Calculated properties

When K5Pd7Sc5Te19 (#6) is calculated with r2SCAN+rVV10, the mass per unit volume is 5.80 g/cc, the signed distance to the hull of all other phases (positive above) is 36 meV per atom, the atomisation energy per atom is 3.85 eV per atom and the D(E_F) is 0.29 per eV per atom.

We ran DFT-r2SCAN on orthorhombic palladium disulfide and found that its mass per unit volume is 4.71 g/cc, its signed distance to the hull of all other phases (positive above) is -33 meV per atom and its atomisation energy per atom is 3.68 eV per atom. Measurements on it find a density of 4.71 g/cm³ (orthorhombic).

When Rb2CuTaSe4 (#70) is calculated with r2SCAN+rVV10, the mass per unit volume is 5.02 g/cc and the atomisation energy per atom is 4.23 eV per atom.

We ran DFT-r2SCAN on Mg2PdAu5Zn2Al2 (#164) and found that its mass per unit volume is 11.49 g/cc, its signed distance to the hull of all other phases (positive above) is 50 meV per atom, its atomisation energy per atom is 3.35 eV per atom and its D(E_F) is 0.24 per eV per atom.

We ran r2SCAN+rVV10 on Ca2MgCdAs2Te (#160) and found that its mass per unit volume is 4.55 g/cc, its signed distance to the hull of all other phases (positive above) is -1 meV per atom and its atomisation energy per atom is 3.54 eV per atom.

When SrCoAl4 (#191) is calculated with DFT-r2SCAN, the mass per unit volume is 3.66 g/cc, the signed distance to the hull of all other phases (positive above) is 78 meV per atom, the atomisation energy per atom is 3.79 eV per atom and the D(E_F) is 0.26 per eV per atom.

When LuPdIn (#189) is calculated with DFT-r2SCAN, the mass per unit volume is 10.58 g/cc, the signed distance to the hull of all other phases (positive above) is -29 meV per atom, the atomisation energy per atom is 4.47 eV per atom and the D(E_F) is 0.70 per eV per atom.

When W2NiRh2Ir3 (#38) is calculated with DFT-r2SCAN, the mass per unit volume is 18.02 g/cc, the signed distance to the hull of all other phases (positive above) is 31 meV per atom, the atomisation energy per atom is 6.88 eV per atom and the D(E_F) is 0.63 per eV per atom.

When YCu3Al2O6 (C2/m) is calculated with DFT-r2SCAN, the mass per unit volume is 5.17 g/cc, the signed distance to the hull of all other phases (positive above) is 111 meV per atom and the atomisation energy per atom is 5.64 eV per atom.

We ran DFT-r2SCAN on SrPdSe (#139) and found that its mass per unit volume is 5.19 g/cc, its signed distance to the hull of all other phases (positive above) is 431 meV per atom and its atomisation energy per atom is 3.96 eV per atom.

We ran DFT-r2SCAN on Ca3Pd4Pb13 (Pm-3n) and found that its mass per unit volume is 10.06 g/cc, its signed distance to the hull of all other phases (positive above) is 22 meV per atom, its atomisation energy per atom is 3.32 eV per atom and its D(E_F) is 0.43 per eV per atom.

We ran DFT-r2SCAN on CaAs2O4 (P42/mbc) and found that its mass per unit volume is 3.49 g/cc, its signed distance to the hull of all other phases (positive above) is 89 meV per atom and its atomisation energy per atom is 4.60 eV per atom.